Simulation summary

crystal	symmetry	system	theory	remark	result	observed
Al2AsN	Cm	-	r2SCAN meta-GGA	-	enthalpy of formation -0.92 eV atom⁻¹	-
MgCdZn2Se4	Cm	-	DFT (PBEsol)	-	direction-averaged hole mass mh (harmonic mean) 0.263 mₑ; Voigt–Reuss–Hill shear modulus 20.46 GPa; E_VRH 54.77 GPa; Poisson's ratio (Voigt–Reuss–Hill average) 0.339; longitudinal wave velocity of the polycrystalline aggregate 4.129 km/s	-
Pd3InSn2	C2/m	point defect Cd_{In}, site fraction 1/6	DFT (PBEsol)	-	substitution energy E_sub 0.48 eV	-
Y2RuFeSi2	P-4m2	-	r2SCAN+SOC	-	DOS near EF (about ±0.4 eV) 0.699 states/eV per atom	-
ErTiGe	-	(001) film, about 8 Å thick, with Y for the outermost Er	DFT (PBEsol)	-	average nearest-neighbor distance 2.795 Å; vertical height h between the lowest and highest atoms 5.140 Å; nearest-neighbor distance between a substituted site and the rest of the film 2.919 Å	-
Ge9Si7	Cm	point defect Al_{Ge} (site 8 of 9), site fraction 1/18	HSE06 hybrid DFT	doubtful: it includes the strain energy of another functional's geometry	substitution energy E_sub 0.77 eV	-
SrRhIrGe2	I-4m2	point defect Ge_{Rh}⁰, 25-atom supercell	HSEsol	-	DOS near EF (about ±0.4 eV) 0.293 states/eV per atom	-
In2Al2PSb2As	Cmm2	-	HSE06 hybrid DFT	-	mass density 4.715 g/cm3; average nearest-neighbor distance 2.541 Å; unit-cell parameter a 8.505 Å; unit-cell parameter b 8.619 Å; c-axis length 6.082 Å; avg. distance from As to its 4 NNs 2.585 Å	-
Y2CuGa	P4/mmm	-	HSE06 hybrid DFT	-	DOS near EF (about ±0.4 eV) 0.510 states/eV per atom	-
NiCuZnAl	P4mm	point defect Sn_{Al}, site fraction 1/8	r2SCAN+SOC	-	DOS near EF (about ±0.4 eV) 0.338 states/eV per atom	-
ScCoH3(100) slab	Cmcm	6.9 Å thick film	HSE06 hybrid DFT	-	conduction band minimum below the vacuum level 2.88 eV	-
Ga2S3	Cm	point defect Zn_{Ga} (site 4 of 4), site fraction 1/12	DFT (PBEsol)	doubtful	theoretical widest DOS gap near the Fermi level EF 1.705 eV	undoped Ga2S3 (Cc): band gap 3.2 eV
SnSi6C2Ge5	P1	point defect Sb_{Ge} (site 1 of 5), site fraction 1/10	rev-vdW-DF2	-	DOS near EF (about ±0.4 eV) 0.139 states/eV per atom	-
Pd8Zn2Sb(110) slab	C2/m	3.9 Å thick film	DFT (PBEsol)	-	workfunction 4.82 eV	-
La3AuZn2	P4/mmm	-	DFT (PBEsol)	-	lowest ω_opt(Γ) (< 0 if imaginary) 52.98 cm-1	-
Sc8CN3S3	R-3m	point defect C_{N}⁰, 60-atom cell, chemical potentials of the pure elements	r2SCAN meta-GGA	-	defect formation energy 2.16 eV	-